crystal & space group & case & functional & remark & result \\
\hline
bare Cu2O(111) & - & N atom (in C8H21N2Si; bonded to 2 C and Si, and to Cu of the surface) of reacted SiH2(NEt2)2 (split into C8H21N2Si (on Cu and O) and H (on Cu)), coverage 0.81 per nm² & HSE06 ΔSCF on r2SCAN+rVV10 geometries & not checked against measurements; another termination may be more stable; the surface is metastable, as it has a lower form; includes a rearrangement of the slab; other products may be lower & ΔBE(N 1s) relative to N bonded to 2 C and Si in vapor-phase SiH2(NEt2)2 1.36 eV \\
2H-WSe2 (P63/mmc) with Br on 2.08% of the Se sites (6.7×10²⁰ cm⁻³) & - & bulk layered crystal, periodic array of neutral dopants, at the undoped r2SCAN+rVV10 lattice, no spin-orbit coupling & LAK on r2SCAN+rVV10 geometries & the same calculation in HSE06 missed its lab check & calculated doping-induced band gap change between the host-like band edges -0.044 eV \\
the reaction Ti(N(CH3)2)3(Cp)* → Ti(CH3NCH2)(N(CH3)2)2(Cp)* + H* on Si-terminated C54-TiSi2(111) precovered with 4.4 I per nm² & - & 1.82 nm² cell & rev-vdW-DF2 & this method missed its lab check on clean surfaces' barriers; it binds differently on the clean surface & coverage-induced shift of the transition-state energy from its clean-surface value, both relative to the gas phase 0.24 eV \\
antipolar Pbca Hf0.5Zr0.5O2 (100) slab in vacuum (6 cation layers) & - & 10.0 x 5.2 x 5.1 Å reference cell for hkl, interleaved Hf and Zr planes, top and bottom surfaces each with 1 HF adsorbed per 27 Å² cell & one-shot HSE06 on r2SCAN+rVV10 orbitals and geometries & not checked against measurements & surface energy σ (mean of both faces, relative to the crystal and free HF at 0 K) 0.51 J m-2; relative energy (references: bulk monoclinic P21/c and free HF, 0 K) 194.0 meV per cation; E(parent bulk) − E(monoclinic P21/c bulk) 54.8 meV per cation \\
regular oxygen atom near the interface of Si4O5N2 on silicon(001) & - & 0.6 Å into the Si from interface 2, total charge +1, reaction: H in a bond of the channel → H on the interface's O & HSE06 + transition-state theory with a kT/h prefactor & one path at one site in one model; an end point may not be fully relaxed; more than one step, with one saddle converged; the reactants have a lower arrangement; not checked against measurements & log10 of the ZPE-corrected forward rate constant in s⁻¹ at 125 °C -6.6; log10 of the ZPE-corrected forward rate constant in s⁻¹ at 400 °C 1.6 \\
wurtzite AlN & P63mc & Sc on Al's site next to Sc on Al's site, in its lowest form at each charge & r²SCAN & not checked against measurements & relaxation volume of the defect with charge 0 13.9 Å³; formation energy sensitivity to equibiaxial tensile strain in the (001) plane for the defect with charge 0, ∂E_form/∂ε -372 meV/%; strain derivative of the defect formation energy for uniaxial stress along [100] (tensile strain positive), charge state 0, minimum over defect orientations -135 meV/%; highest slope of formation energy vs. tensile strain among defect orientations, uniaxial stress along [100], charge 0 -131 meV/% \\
alpha-Al2O3 & R-3c & N on O's site next to Zn on Al's site, charge 0, spin 1, about C1 symmetry, nucleus: Zn with 5 O at 1.91 to 2.22 Å and 1 N at 2.28 Å, part of the defect, 2.28 Å from the atom with the most spin & HSE & - & ⁶⁷Zn electric quadrupole coupling e²qQ/h 22.8 MHz; quadrupolar asymmetry parameter ηQ 0.05; Voronoi spin population of the atom 0.038 electrons; s-projected spin magnetization within the atom's PAW sphere -0.005 electrons; l = 1 component of the spin population in the atom's PAW sphere -0.003 electrons; d-orbital spin population in the atom's PAW sphere 0.042 electrons \\
gaseous Fe(OH)(Me-amd) & - & name: (N,N'-dimethylacetamidinato)(hydroxo)iron & binary-encounter-Bethe (BEB) theory on Hartree-Fock orbitals with an ωB97M-V threshold & not checked against measurements & total EI cross section (8 eV) 0.0254 Å²; total EI cross section (10 eV) 0.308 Å²; total EI cross section (12 eV) 0.768 Å²; total EI cross section (15 eV) 2.14 Å² \\
Si vacancy near the interface of nitrided SiO2 on Si0.75Ge0.25(110) strained to Si & - & 8.5 Å into Si0.75Ge0.25 from interface no. 1, site having 3 Ge and 1 Si atoms as bonding partners & HISS & one site in one model; the same calculation in HSE06 missed its lab check & U_eff = E(q+1) + E(q−1) − 2E(q) at q = +1 0.26 eV; U_eff = E(q+1) + E(q−1) − 2E(q) at q = 0 0.56 eV; U_eff = E(q+1) + E(q−1) − 2E(q) at q = -1 0.43 eV; U_eff = E(q+1) + E(q−1) − 2E(q) at q = -2 0.23 eV \\
clean (010) surface of β-Ga2O3 & - & Al atom (in AlCl2; bonded to 2 Cl, and to 2 O of the surface) of reacted AlCl3 (split into AlCl2 (on Ga and O) and Cl (on Ga)), at a coverage of 0.73/nm² & r2SCAN on r2SCAN+rVV10 geometries & the surface is metastable, as it has a lower form; other products may be lower & Q_Bader of Al (ground state) 2.43 e; q_Bader(Al) with the core hole (hole charge included) 2.74 e; number of electrons gained by the adsorbate on core-hole formation from Bader analysis, which overestimates the charge transfer 0.30 \\
Li_Ru substitutional defect in amorphous Ru50Zr50 & - & site average & PBEsol on r2SCAN geometries & the same calculation in r2SCAN missed its lab check; a learned potential made the glass; some hops end in hardly any well; sites were chosen for an easy hop of the host's atom & relative activation energy for vacancy hopping vs Ru (barrier difference less binding) -0.32 eV \\
amorphous SiO2 with 4.1 OH/nm² & - & band of the bend of OH bonded to Si (mixed with the Si-O stretch of OH bonded to Si; umbrella of SiH3 bonded to O; the 2nd highest in wavenumber of 3 such; one mode per cell) at the reacting site after the step O-H* + SiH3(NiPr2) → O-SiH3* + HNiPr2, lateral cell size 1.5 nm² & GGA-PBEsol & not checked against measurements; one small patch, and a learned potential made the glass; the product may have lower forms; rough, from few k-points & IR intensity per cell summed over both in-plane directions 29 km/mol \\
amorphous In-Zn mixed oxide with a molar In-to-Zn ratio of 1:2 & - & O atom (bonded to 1 In and 3 Zn; 3.14 Å from the defect) at interstitial H (charge -1; as H on metal; nearest metals Zn at 1.6 Å, Zn at 1.7 Å, Zn at 3.2 Å, Zn at 3.2 Å and Zn at 3.2 Å) & r²SCAN & not checked against measurements; a learned potential made the glass; usually not the lowest form at this charge; without the cell's charged background, about 0.2 eV higher per unit of positive charge; with the core hole its sign may differ & initial-state O 1s core-level binding energy shift relative to the O average in the defect-free film -0.09 eV; initial-state contribution to the O 1s binding energy shift, referenced to the same atom with no defect present 0.05 eV \\
dissociation of adsorbed SiBrCl2 into adsorbed SiCl2 and Br on Mo/Si-terminated tetragonal MoSi2(110) & - & - & optB88-vdW//rev-vdW-DF2 & not checked against measurements & ΔrE for separately adsorbed species -0.13 eV \\
Hf(NMe2)4 adsorbed on hydroxylated monoclinic ZrO2(-111), with 2.3 terminal OH, 2.3 bridging OH and 2.3 H2O per nm² & - & coverage 0.75 per nm², reacted: HfC8H25N4 (with H from the surface, on O and Zr) & ωB97M-V//r2SCAN+rVV10 & not checked against measurements; other products may be lower & reactive chemisorption energy, gas-phase reference (negative = exothermic) -3.61 eV \\
the reaction HCHO* → HCO* + H* on Rh(111) precovered with 11.9 F per nm² & - & 1.01 nm² cell & optB88-vdW//rev-vdW-DF2 & the same calculation in rev-vdW-DF2 missed its lab check on clean surfaces' barriers; an adsorbed state may be short-lived; the barrier may be too high, as the path starts above the reactants' lowest state; only an estimate, as no saddle converged & reverse reaction barrier with respect to separately adsorbed products 0.28 eV \\
m-HfO2 & - & Hf-site Nb paired with a H interstitial, lowest-energy configuration for each charge state & r²SCAN & not checked against measurements & relaxation volume of the defect with charge +1, electron chemical potential at the VBM -1.4 Å³; relaxation volume ΔV_rel of the +1 charge state, Fermi energy at the conduction band edge -0.5 Å³ \\
amorphous In-Ga-Zn oxide (In:Ga:Zn = 3:2:1) & - & O atom (bonded to 2 In and 2 Ga; 2.72 Å from the defect) at an O vacancy holding one H (charge -1; as H on metal; the missing O was bonded to 2 In and 2 Ga; nearest metals Ga at 1.6 Å, Ga at 1.7 Å, In at 2.5 Å, In at 2.9 Å and In at 3.5 Å) & r²SCAN & not checked against measurements; a learned potential made the glass; metals trap two of the electrons, and in HSE06 such forms are almost never as stable as charge +1; includes a lasting rearrangement of the glass; without the cell's charged background, about 0.2 eV higher per unit of positive charge; with the core hole its sign may differ & initial-state O 1s core-level binding energy shift relative to the O average in the defect-free film 0.18 eV; initial-state contribution to the O 1s binding energy shift, referenced to the same atom with no defect present -0.17 eV \\
Al3Ni2 & P-3m1 & vacancy-mediated migration of Sb, starting from Sb_Ni + V_Ni, lowest-energy pair with Sb moved to the Al site & RPBE on r2SCAN geometries & not checked against measurements; an upper bound; activation energies built on it missed their lab check & in-plane migration barrier, (001) plane 2.46 eV; upper bound on the barrier to 3D long-range migration, Em 2.69 eV; highest saddle-point energy for solute jumps, relative to the most stable solute–vacancy pair 2.04 eV \\
trivalent Ge center back-bonded to two Ge atoms and one O atom near the Ge(001)/Al2O3 interface & - & 0.9 Å into the Ge from interface 1, the upper (001) face of Ge against Al2O3, total charge 0, reaction: Ge-H → bare Ge + H in a nearby bond & r2SCAN + harmonic transition-state theory & one path at one site in one model; the bonds that change differ from those named; only H's modes are counted; no tunnelling; not checked against measurements & KIE (kH/kD) of the forward reaction at 125 °C 1.9; KIE (kH/kD) of the forward reaction at 400 °C 1.6; H/D KIE for the reverse step at 125 °C 1.7; H/D KIE for the reverse step at 400 °C 1.6 \\
aqueous-phase scission of the molybdenum–oxygen bond in MoO2(OH)-OMoO2OH (a molecular model for MoO3) by H3PO4 & - & plus 2 explicit H2O, etchant conc. 1 M, route beginning with attachment of the incoming group to the metal & ωB97M-V/SMD//B3LYP-D4 & this method missed its lab check; includes the metal's uptake of water; the metal may hold too few waters; forms with a further bridge, which can be much lower, were left out & G(reactant complex) − G(separated reactants) at 25 °C 2.1 kJ mol⁻¹; ΔG at 25 °C from the separated reactants to the first transition state (Mo–O bond formation with hydrogen transfer) 23.1 kJ mol⁻¹; Gibbs free energy of the first intermediate (bond intact, new non-water ligand on the metal) relative to the separated reactants at 25 °C -18.3 kJ mol⁻¹; Gibbs free energy of the second transition state (H transfer) relative to the separated reactants at 25 °C 9.6 kJ mol⁻¹; relative Gibbs energy ΔG of INT2 (bond uncleaved, incoming non-water group bound to the metal, 25 °C, separated reactants as zero) 4.0 kJ mol⁻¹; Gibbs energy ΔG of the Mo–O bond-breaking transition state TS3 at 25 °C referenced to infinitely separated reactants 16.2 kJ mol⁻¹ \\
amorphous 5:1:6 indium-gallium-zinc oxide & - & Zn atom (with a share of the trapped electrons; neighbours O at 1.92, 2.04 and 2.36 Å; nearest metal Zn at 2.43 Å; 1.55 Å from the defect) at an O vacancy with one H 2.4 Å away (charge -1; as H on metal; the missing O was bonded to 1 In and 2 Zn; the metals nearest to the vacant site are Zn at 1.5 Å, Zn at 1.6 Å, In at 2.4 Å, Zn at 2.8 Å and Zn at 2.9 Å) & r²SCAN & such values missed their lab check; a learned potential made the glass; it may ionize in a larger cell; metals trap two of the electrons, and in HSE06 such forms are almost never as stable as charge +1 & ⁶⁷Zn NQCC (C_Q) 33.5 MHz; ηQ 0.68 \\
first intermediate in the aqueous oxidation of the Si-H bond of SiH2(OH)-H by peracetic acid & - & 3 further explicit waters, etchant at 1 mol/L, multistep oxidation; at this point: adduct & B3LYP-D4/C-PCM & - & r(Si–H_leaving) 1.492 angstrom \\
Ru & P63/mmc & solute element Mn at the (0001)-oriented free surface, (01-19) vicinal, no reconstruction, terraces averaging 10.5 Å in width separated by alternating A- and B-type steps, for the close-packed A-step with a square microfacet, coverage of one Mn per 8.1 Å of step, Mn adatom in a threefold hcp hollow of the terrace & r2SCAN+rVV10 on rescaled PBEsol geometries & this functional magnetizes the slab & μ(Mn) 4.1 μ_B \\